r²SCAN run on GaLaNi3Pd (space group P2/m) finished: shear modulus = 56 GPa, Young's modulus = 147 GPa
r²SCAN run on NpRu2Zn (space group P4/mmm) finished: shear modulus = 61 GPa, Young's modulus = 165 GPa
r²SCAN run on CdLi2S4Sn (space group Pmn2_1) finished: shear modulus = 16 GPa, Young's modulus = 43 GPa
r²SCAN run on Zr3SiO8 (space group I-42m) finished: shear modulus = 40 GPa, Young's modulus = 114 GPa
r²SCAN+rVV10 run on CdMoTeO6 (space group P-421m) finished: shear modulus = 26 GPa, Young's modulus = 70 GPa
r²SCAN run on Cu2Ga2Y (space group I4/mmm) finished: shear modulus = 38 GPa, Young's modulus = 102 GPa
r²SCAN run on GaTa (space group Cmcm) finished: shear modulus = 79 GPa, Young's modulus = 207 GPa
r²SCAN+D4 run on 1T-ZrTe2 (space group P-3m1) finished: shear modulus = 18 GPa, Young's modulus = 44 GPa
r²SCAN+U run on Cu4Mo5O17 (space group P-1) finished: shear modulus = 29 GPa, Young's modulus = 78 GPa
r²SCAN run on Mo5Nb6Ru (space group Immm) finished: shear modulus = 94 GPa, Young's modulus = 247 GPa
r²SCAN+rVV10 run on C4N4Te (space group P2_12_12_1) finished: shear modulus = 6 GPa, Young's modulus = 16 GPa
LDA run on AlB8Hf3 (space group P6/mmm) finished: shear modulus = 171 GPa, Young's modulus = 416 GPa
r²SCAN run on Co4GaNd (space group P6/mmm) finished: shear modulus = 52 GPa, Young's modulus = 138 GPa
r²SCAN run on Br6GdRb3 (space group C2) finished: shear modulus = 4 GPa, Young's modulus = 10 GPa
r²SCAN run on FeMn3 (space group Immm) finished: shear modulus = 76 GPa, Young's modulus = 178 GPa
r²SCAN+rVV10 run on CoPt3 (space group Pm-3m) finished: shear modulus = 103 GPa, Young's modulus = 272 GPa
r²SCAN run on C3NbTi2 (space group Pnma) finished: shear modulus = 211 GPa, Young's modulus = 506 GPa
r²SCAN run on Cu2Ge3Sr3 (space group Cmcm) finished: shear modulus = 29 GPa, Young's modulus = 73 GPa
r²SCAN run on ErMn6Sn6 (space group P6/mmm) finished: shear modulus = 50 GPa, Young's modulus = 119 GPa
r²SCAN run on O6SbScSr2 (space group P2_1/c) finished: shear modulus = 88 GPa, Young's modulus = 224 GPa
r²SCAN+rVV10 run on Cu3O7Sr2Y (space group Pmmm) finished: shear modulus = 64 GPa, Young's modulus = 167 GPa
r²SCAN run on NaSe2Y (space group Pmmn) finished: shear modulus = 28 GPa, Young's modulus = 68 GPa
r²SCAN+rVV10 run on Ga8S3Te12 (space group C2/c) finished: shear modulus = 22 GPa, Young's modulus = 54 GPa
r²SCAN run on Te2SeO7 (space group Pmn21) finished: shear modulus = 18 GPa, Young's modulus = 45 GPa
r²SCAN run on Ni6TiW (space group Pmm2) finished: shear modulus = 90 GPa, Young's modulus = 241 GPa
r²SCAN run on luzonite-type As4Ga3In finished: shear modulus = 41 GPa, Young's modulus = 102 GPa
r²SCAN run on La3Tl (space group Pm-3m) finished: shear modulus = 22 GPa, Young's modulus = 55 GPa
r²SCAN run on AlBi8Ni8Pr7 (space group F-43m) finished: shear modulus = 38 GPa, Young's modulus = 98 GPa
GGA-PBEsol run on Ge2Pt5 (space group C2/c) finished: shear modulus = 49 GPa, Young's modulus = 135 GPa
r²SCAN run on N5Zr4 (space group I4/m) finished: shear modulus = 129 GPa, Young's modulus = 321 GPa
r²SCAN run on Hf4N4Ta (space group I4/m) finished: shear modulus = 158 GPa, Young's modulus = 395 GPa
r²SCAN run on FeMoSi (space group Pnma) finished: shear modulus = 101 GPa, Young's modulus = 260 GPa